First-principles data

With r²SCAN, we obtain for Cd_In in cubic InP [F-43m] (ground-state structure at each charge state q) a diagonal component of the isotropic elastic dipole tensor, P11 = P22 = P33 (charge state -1, EF at VBM, positive for lattice expansion) of -0.4 eV.
With r2SCAN molecular dynamics, we obtain for the recoil ejection of H2O from the surface of α-cristobalite SiO2(101) with 4.9 single silanols per nm² after addition of 1.2 HF per nm² (non-covalently held H2O, kicked as one body along the outward normal with 0.8522 eV, H depth 0.12 Å from the topmost atom, 1.63 nm² cell, 0 K, one trajectory) (remark: may be off, as the trajectory didn't conserve energy well) a backward pull on the H2O unit 17.8 fs into the trajectory of 0.39 eV/Å, a backward pull on the H2O unit 37.3 fs into the trajectory of 0.38 eV/Å, a backward pull on the H2O unit 59.8 fs into the trajectory of 0.31 eV/Å and a backward pull on the H2O unit 88.3 fs into the trajectory of 0.14 eV/Å.
With r2SCAN+rVV10, we obtain for the reaction Ti(NMe2)4 → Ti(NMe2)3* + NMe2* (dissociative adsorption) on bare Si(100) surface with buckled (asymmetric) dimers ordered p(2×2) (1.18 nm² supercell) (remark: crowded by its periodic images) a zero-point correction to Ea from the adsorbed state of 0.04 eV.
With DD-RSH-CAM, we obtain for Cd_Si in Si2CN4 [Aea2] a Cd–N nearest-neighbour bond length for charge -1 of 2.08 angstrom, an off-centre displacement of the Cd atom at charge -1 of 0.64 angstrom, a Cd–N nearest-neighbour bond length for charge -2 of 2.10 angstrom, an off-centre displacement of the Cd atom at charge -2 of 0.46 angstrom, a Cd–N nearest-neighbour bond length for charge -4 of 2.12 angstrom and an off-centre displacement of the Cd atom at charge -4 of 0.43 angstrom.
With r2SCAN+rVV10//rev-vdW-DF2, we obtain for TaF5* → TaF4* + F* on the Si-terminated TaSi2(10-12) surface with 6.5 CH3/nm² preadsorbed (supercell area of 1.53 nm²) (remark: the same calculation in rev-vdW-DF2 missed its lab check on clean surfaces' barriers; the surface itself rearranges; the layer rearranges into a higher form than its reference, and a lower one may exist; getting through the layer probably has a higher barrier; it binds differently on the clean surface) a transition-state destabilisation relative to the clean surface, both energies referenced to the gas (positive = less stable) of 0.43 eV.
Calculations on [TaO(C2H4NO2)(OH)3]⁻(aq) (distorted octahedral, singlet, ligand bound by 1 O on N and 1 carbonyl O, protonated at amide N; ligand, in any protonation state: acetohydroxamate) with ωB97M-V/SMD//B3LYP-D4 with no outer waters yield an IAO net charge q(Ta) of 1.86 e, an intrinsic atomic orbital charge on the acetohydroxamate ligand of -0.45 e, an average OH ligand charge (IAO) of -0.51 e, an IAO atomic charge of the oxido ligand of -0.87 e and a q_IAO(most positive H) of 0.391 e.
With DD-PBE0 on HSE06 geometries, we obtain for the C_O–Nb_Hf center in m-HfO2 (charge -2, spin 1/2, on the O site with 4 Hf at a mean 2.20 Å, about C1 symmetry, nucleus: C with 1 Nb at 1.99 Å and 3 Hf at 2.15 to 2.20 Å, part of the defect, 1.99 Å from the atom with the most spin) an isotropic ¹³C hyperfine coupling constant of -12.7 MHz, a b(¹³C) (where A∥ = a + 2b) of -2.96 MHz and an atomic spin population (Voronoi partitioning) of 0.002 electrons.
Calculations on the gas-phase reaction HfCp2Cl2 + cyclo[OSiH2OSiH2] → Hf(OSiH2OSiH2(cyclo[CHCHCHCHCH]))CpCl2 (second reactant: a molecular model of a siloxane ring of two Si; surface modeled: silica) with r2SCAN-D4//ωB97X-D3(BJ) (remark: not checked against measurements) yield an enthalpy of reaction at 298 K of -80.5 kJ mol⁻¹.
With RPBE//rev-vdW-DF2, we obtain for H2O* dissociation to OH* + H* on C6H6/Mo(110) with 1.7 C6H6 species/nm² (supercell area of 1.75 nm²) (remark: not checked against measurements) a reaction energy relative to isolated adsorbed species, without coadsorbate interactions of -1.05 eV.
Calculations on the ligand transfer F* + TiBr4 → Br* + TiFBr3, which hands Br to a top La atom (originally bonded to 9 F) on LaF3(0001) (1.33 nm² supercell) with rev-vdW-DF2//r2SCAN+rVV10 (remark: not checked against measurements) yield an adsorption energy E_ads prior to reaction, with negative values for exothermic adsorption of -0.95 eV.
Calculations on solid Hf(C12H24N3)2Cl2 (C12H24N3 has SMILES CC(C)N=C([N-]C(C)C)N1CCCCC1) (molecular crystal, P-1 symmetry, primitive-cell Z = 2, hypothetical structure with the Ti analogue as template) with r2SCAN+rVV10//rev-vdW-DF2 (remark: the same calculation in rev-vdW-DF2 missed its lab check on differences between like compounds) yield a sublimation energy at 0 K without ZPE of 186.0 kJ mol⁻¹ and an enthalpy of sublimation at 298 K, estimated as the static sublimation energy minus 2RT of 181.1 kJ mol⁻¹.
With DD-r2SCAN, we obtain for Mn on Ga's site next to a vacancy of Ga in wurtzite GaN [P63mc] (in its lowest form at each charge) (remark: the spin is unsure; not checked against measurements) an algebraically smallest eigenvalue of Pij, the elastic dipole tensor, in the +1 charge state with EF at the valence-band edge (positive if the crystal expands) of -2.0 eV, a second-largest principal value of the elastic dipole tensor Pij at q = +1 with the Fermi level at the valence band edge (positive sign for expansion) of 1.5 eV and a largest principal elastic dipole component, q = +1, Fermi level referenced to and set at the VBM (positive sign for lattice dilation) of 5.9 eV.
With DD-r2SCAN, we obtain for Sc on Zr's site next to a vacancy of O in monoclinic ZrO2 [P21/c] (in its lowest form at each charge) (remark: its two charges lie on unlike sites or axes; not checked against measurements) a trap level Et − Ev (0/−1) of 4.97 eV, a pressure dependence of the (0/-1) level above EV, d(ET − EV)/dP of 4 meV/GPa and a shift per unit pressure of the (0/-1) trap depth measured from the conduction band edge, EC − ET of -3 meV/GPa.
With RPBE, we obtain for Zr migration by the vacancy mechanism in Ta [Im-3m] (path: the lowest for long-range travel, on Ta's site, paired with a vacancy of Ta) (remark: the same calculation in PBEsol missed its lab check) a ΔP_min, lowest principal value of the transition-state elastic dipole tensor less the orientational average of the ground-state one (P > 0 for expansion) of -0.8 eV, an intermediate principal component of the activation elastic dipole, saddle point minus orientation-averaged ground state (positive if it expands the crystal) of 0.6 eV and a largest eigenvalue of ΔPij = Pij(saddle) − ⟨Pij(ground state)⟩ averaged over orientations (positive for lattice expansion) of 2.6 eV.
With ωB97X-D3(BJ), we obtain for the activated complex of the gas-phase reaction in which SiHCl3 silylates PtCl2(CO)2 to yield Pt(SiCl3)Cl(CO)2 and HCl (singlet channel, step 2 out of 2) an imaginary frequency magnitude of 886 cm⁻¹, an additional inter-reactant Pt–H bond distance of 1.70 angstrom, a Mayer bond order of the additional Pt–H bond between the two reactants of 0.44 and a Hirshfeld charge of the first reactant fragment of 0.01 e.
With rev-vdW-DF2, we obtain for the band of the antisymmetric Zn-O stretch of O bonded to Hf and two Zn (one mode per cell) at the reacting site before the step O-H* + O-HfCl3* → (O)2HfCl2* + HCl (earlier: HfCl4 binds at O-H and loses Cl as HCl) on amorphous InGaZnO4 with 6.9 OH per nm² (1.2 nm² cell) (remark: one small patch, and a learned potential made the glass) a bond length averaged over the stretching bonds of 1.972 angstrom.
Calculations on an O atom (bonded to 4 In; 3.90 Å from the defect) at interstitial H (charge -1; as a hydroxyl; nearest metals In at 2.5 Å, In at 2.6 Å, In at 2.7 Å, In at 2.8 Å and In at 2.9 Å) in amorphous In2O3 with LAK on r2SCAN geometries (remark: such values missed their lab check; a learned potential made the glass; it may ionize in a larger cell; metals trap two of the electrons, and in HSE06 such forms are almost never as stable as charge +1; includes a lasting rearrangement of the glass) yield an oxygen-17 quadrupolar coupling C_Q of 2.63 MHz.
Calculations on H-decorated O vacancy near the interface of amorphous ZrO2 on amorphous SiO2 (at a depth of 1.2 Å in amorphous ZrO2 from interface 1) with HSE (remark: one site in one model; a metastable level; the passivant doesn't stay bonded at the defect; includes a wider rearrangement of the stack; this method missed its lab check) yield a +2/+1 CTL referenced to the VBM of amorphous ZrO2 of 2.53 eV.
With GGA-PBEsol, we obtain for the band of the antisymmetric deformation of CH3 bonded to Ru (mixed with the antisymmetric deformation of CH3 bonded to In; 2 modes per cell) at the reacting site after the step InMe3 → InMe2* + Me* on Ru(0001) with 0.25 ML of O in hcp hollows, (2×2) (1.0 nm² surface cell) (remark: such values missed their lab check in r2SCAN+rVV10; another conformer than in r2SCAN+rVV10; the product may have lower forms) an intensity-weighted centroid of the harmonic frequencies of 1359 cm⁻¹.
With RPBE on r2SCAN geometries, we obtain for Zr diffusion via vacancies in RuAl [Pm-3m] (substitutional on the Al site, paired with V_Al) (remark: not checked against measurements; a structure wasn't relaxed in its final electronic state; the vacancy wasn't relaxed in its final electronic state; in the lowest pair an atom of Ru has filled the Al vacancy and left its own site empty) a vacancy–solute binding energy, positive for attraction of 0.12 eV.
With HISS, we obtain for Zn_Hf in HfSiO4 [I41/amd] (spin state with total moment 2 μB for defect charge +2 and 1 μB for defect charge +1) (remark: the same atoms are lower as another defect; such values missed their lab check) a vertical PL energy, conduction band electron captured by the defect at q = +2 of 5.93 eV and a vertical absorption energy for exciting a valence band electron to the defect at charge +2 of 2.28 eV.
With LAK on r2SCAN geometries, we obtain for an O atom (bonded to 4 Zn at 1.98 to 2.11 Å) in amorphous In-Zn oxide (In:Zn = 1:3) (defect-free, quenched sample 5) (remark: such values missed their lab check; a learned potential made the glass) an oxygen-17 quadrupolar coupling C_Q of -2.18 MHz.
Calculations on the Al_Zr–H_i center in HfZrO4 [Pc] (polar orthorhombic phase, Hf and Zr in alternate (001) planes, charge +1, spin 1/2, about C1 symmetry, nucleus: O with 1 Al at 1.97 Å, 2 Hf at 2.16 to 2.27 Å and 1 Zr at 2.39 Å, 2.53 Å from the atom with the most spin) with r2SCAN on HSE06 geometries (remark: a lower, rearranged state exists; in a test radical the isotropic part was over 25% off the all-electron value) yield a Fermi contact hyperfine coupling a_iso of ¹⁷O of -4.89 MHz and a ¹⁷O anisotropic hfi parameter (A∥ − a)/2 of -4.59 MHz.
Calculations on layered hexagonal (held flat) Al0.75Sc0.25N with Zn on 4.17% of the cation sites and Zr on 4.17% of the cation sites (stress-free, one quasi-random Al32Sc12Zr2Zn2N48 cell) with HSE06 on r2SCAN+rVV10 geometries (remark: not checked against measurements) yield a ΔEv relative to wurtzite (anion alignment) of 0.87 eV and a shift of the conduction band minimum from its wurtzite-phase value, referenced to the anions of -0.14 eV.